Simulation summary

Task: estimate the HSE06 on r²SCAN geometries result for an O atom (bonded to 2 In and 1 Ga; 2.60 Å from the defect) at interstitial H (charge -1; as H on metal; nearest metals In at 1.7 Å, Ga at 1.9 Å, Ga at 2.9 Å, In at 3.4 Å and In at 3.5 Å) in non-crystalline InGaZnO4 (remark: such values missed their lab check; a learned potential made the glass; usually not the lowest form at this charge).
Answer: nuclear quadrupole coupling constant C_Q of ¹⁷O 3.93 MHz